First-principles data

We ran r2SCAN+rVV10 on AgBr2SSb in Cmcm and found that its field gradient Vzz (S) is -11.4 ×10²¹ V/m², its field gradient's asymmetry (S) is 0.44, its quadrupole coupling size (S) is 19.2 MHz, its highest NQR line (S) is 9.88 MHz, its field gradient Vzz (Br) is 18.5 ×10²¹ V/m² and its field gradient's asymmetry (Br) is 0.65.
When AsF5Tl2 in Cmcm is calculated with r2SCAN+rVV10, the field gradient Vzz (As) is -18.8 ×10²¹ V/m², the field gradient's asymmetry (As) is 0.04, the quadrupole coupling size (As) is 141 MHz and the highest NQR line (As) is 70.7 MHz.
When AgAsLa2 in Cmcm is calculated with r2SCAN+rVV10, the field gradient Vzz (Ag) is 12.9 ×10²¹ V/m², the field gradient's asymmetry (Ag) is 0.74, the field gradient Vzz (As) is -3.02 ×10²¹ V/m², the field gradient's asymmetry (As) is 0.56, the quadrupole coupling size (As) is 22.7 MHz and the highest NQR line (As) is 11.9 MHz.
When AsCuZr2 in P21/m is calculated with r²SCAN, the field gradient Vzz (Cu) is 3.21 ×10²¹ V/m², the field gradient's asymmetry (Cu) is 0.64, the quadrupole coupling size (Cu) is 17.1 MHz, the highest NQR line (Cu) is 9.11 MHz, the field gradient Vzz (As) is 2.53 ×10²¹ V/m² and the field gradient's asymmetry (As) is 0.82.